First-principles data

| formula | symmetry | case | functional | computed band gap [eV] | measured |
|---|---|---|---|---|---|
| scandium tantalate | P2/c | at the lattice parameters of DyTaO4 | HSE06 | 5.27 | - |
| K3Sb | P63/mmc | - | PBE+D3(BJ) | 0.48 | band gap = 1.1 eV (α) |